Crystal & Space group & System & Method & E_vac − E_VBM [eV] \\
\hline
SrAlGeH & R-3m & (0001) surface & r2SCAN+rVV10 & 2.91 \\